Formula	Symmetry	Case	Theory	Remark	Result	observed
orthorhombic InAlPAs	P222₁	-	PBEsol	-	E_form -0.33 eV/atom	-
orthorhombic ordered BaS₀.₂₅Se₀.₇₅	Cmmm	-	HSE06	-	calculated E_gap 2.88 eV	-
tetragonal Ti₈Fe₂ZnCd	I4/mmm	-0.75% uniaxial strain along [001]	r²SCAN	-	average transverse strain 0.246 %	-
hexagonal SiC (carborundum)	P6̄m2	+1% uniaxial strain along [11-20]	HSE06	-	calculated E_gap 2.56 eV	unstrained SiC (phase not stated): band gap 3.2 eV
tetragonal Si₃C	P4̄m2	-0.8% biaxial strain in the (001) plane	vdW-DF3-opt2	-	density of states within about 0.2 eV of the Fermi energy 0.143 states/eV per atom; total energy per atom referenced to zero strain 1.453 meV atom⁻¹; mean biaxial stress (tension positive) -1.799 GPa	-
CaCo2Si2	I4/mmm	+1.2% biaxial strain in the (001) plane	HSE06	-	calculated E_gap 0.00 eV	-
rhombohedral MgZr₂C	R3m	-	PBEsol	-	single-crystal elastic constant C13 34.29 GPa; single-crystal elastic constant C33 152.5 GPa; single-crystal elastic constant C44 3.89 GPa; Drude ħω_p (rms average over x, y and z) 3.256 eV; intraband plasma frequency ω_p (E ∥ ab) 3.601 eV; free-carrier plasma energy in the c direction 2.421 eV	-
orthorhombic Zr₃B₄	Immm	-	PET-OMAD-S (machine-learned potential)	without LO-TO splitting	highest phonon wavenumber at q = 0 (without LO–TO splitting) 675 1/cm	-
tetragonal HgZnSn₂As₄	I4̄	-	r²SCAN	-	average volume per atom 26.8 Å^3/atom	-
rhombohedral RbCO₃	R3̄c	-	r²SCAN	-	unit cell dimension a 5.754 angstrom; length of lattice vector c 21.09 angstrom; calculated density 2.397 g cm⁻³; average nearest-neighbor distance ⟨d_NN⟩ 1.595 angstrom; distance from rubidium to the closest atom in its first coordination shell 2.905 angstrom; maximum first-shell bond length around rubidium 2.905 angstrom	-
tetragonal Na₂BaSrSb₂	P4̄m2	-	HISS	-	calculated direct band gap 2.237 eV; directional harmonic mean hole mass ⟨1/m_h*⟩⁻¹ 1.067 m_e; VRH shear modulus G 11.98 GPa; VRH Young's modulus 30.97 GPa; single-crystal elastic constant C11 41.11 GPa; single-crystal elastic constant C12 19.21 GPa	-
tetragonal ScAgW₂O₈	I4̄m2	at 7.5 GPa	r²SCAN	-	average volume per atom 13.0 Å^3/atom	-